DFT results

PBE predicts that InAl2N3 [#156] (remark: doubtful: it includes the strain energy of another functional's geometry) has an E_form of -0.76 eV per atom.
MACE-MPA-0 (machine-learned potential) predicts that Ca2BiNbO6 [#87] has an E_form of -2.48 eV per atom.
PBEsol gives HgCd3S2Te2 [#156] an E_form of -0.37 eV per atom.
PET-OMAD-S (machine-learned potential) predicts that Al3PAs2 [P3m1] has an E_form of -0.47 eV per atom.